GaAs [F-43m], ordered alloy with P on 1 of 8 As sites, neutral Ga8As7P cell of symmetry F-43m, in shear on (111) along [11-2], other stresses relaxed by HSE06 on r2SCAN geometries (remark: not checked against measurements; a rough estimate, from a coarse k-mesh; earlier instabilities weren't tested) -> ideal shear strength (estimated at the r2SCAN peak strain) 6.43 GPa
NiSi2 [Fm-3m], fluorite-type structure, in shear on (001) along [100], other stresses relaxed by r2SCAN (remark: this method missed its lab check) -> theoretical shear strength at the first true-stress peak 11.2 GPa, ideal-strength-to-shear-modulus ratio 0.109
aluminum phosphide (AlP) [F4̄3m, #216], in shear on (111) along [1-10], other stresses relaxed by PBEsol (remark: the same calculation in r2SCAN missed its lab check) -> theoretical shear strength at the first true-stress peak 6.55 GPa
silicon carbide (SiC) [P6₃mc, #186], wurtzite structure, in shear on (10-10) along [-12-10], other stresses relaxed by HSE06 on r2SCAN geometries (remark: the same calculation in r2SCAN missed its lab check) -> ideal shear strength (estimated at the r2SCAN peak strain) 39.7 GPa
indium nitride (InN) [P6₃mc, #186], wurtzite structure, in shear on (0001) along [1-100], other stresses relaxed by RPBE (remark: the same calculation in r2SCAN missed its lab check) -> theoretical shear strength at the first true-stress peak 10.1 GPa
cadmium sulphide (CdS) [P6₃mc, #186], wurtzite structure, in shear on (10-10) along [-12-10], other stresses relaxed by PBEsol (remark: the same calculation in r2SCAN missed its lab check) -> theoretical shear strength at the first true-stress peak 2.75 GPa
cadmium telluride (CdTe) [F4̄3m, #216], in shear on (111) along [-1-12], other stresses relaxed by HSE06 on r2SCAN geometries (remark: the same calculation in r2SCAN missed its lab check; in r2SCAN an instability sets in before the peak) -> ideal shear strength (estimated at the r2SCAN peak strain) 4.53 GPa
titanium disilicide (TiSi₂) [Cmcm, #63], C49 structure, axes a < c < b, in shear on (010) along [100], other stresses relaxed by r2SCAN (remark: this method missed its lab check; in r2SCAN an instability sets in before the peak) -> theoretical shear strength at the first true-stress peak 17.1 GPa, ideal-strength-to-shear-modulus ratio 0.142
zirconium dioxide (ZrO₂) [Pca2₁, #29], polar orthorhombic structure, axes b < c < a, in shear on (001) along [100], other stresses relaxed by PBEsol (remark: the same calculation in r2SCAN missed its lab check; the functionals may not fail in the same way) -> theoretical shear strength at the first true-stress peak 5.02 GPa
molybdenum phosphide (MoP) [P6̄m2, #187], WC-type structure, in shear on (0001) along [2-1-10], other stresses relaxed by RPBE (remark: the same calculation in r2SCAN missed its lab check; in r2SCAN an instability sets in before the peak) -> theoretical shear strength at the first true-stress peak 25.2 GPa
InAs [F-43m], in shear on (110) along [1-10], other stresses relaxed by HSE06 on r2SCAN geometries (remark: the same calculation in r2SCAN missed its lab check; another distortion may set in much earlier) -> ideal shear strength (estimated at the r2SCAN peak strain) 5.04 GPa
vanadium nitride (VN) [Fm3̄m, #225], in shear on (110) along [1-10], other stresses relaxed by r2SCAN (remark: this method missed its lab check; in r2SCAN the structure is unstable, or nearly so, even before it's strained; run without spin, though a magnetic state lies lower at the highest stress; earlier instabilities weren't tested) -> theoretical shear strength at the first true-stress peak 29.7 GPa, ideal-strength-to-shear-modulus ratio 0.126